DFT results

With DFT (r2SCAN), we obtain for antiperovskite Ce₃AlN a shortest Ce–N bond length of 2.46 Å and a shortest Ce–Al bond length of 3.47 Å.